DFT results

Cu2ZnIn2SeS4 [Cm, #8] by r²SCAN+D4 (remark: doubtful: it includes the strain energy of another functional's geometry) => formation energy -0.71 eV/atom
BaRh2Zn [R-3m, #166] by DFT-LDA (remark: doubtful: it includes the strain energy of another functional's geometry) => formation energy -0.24 eV/atom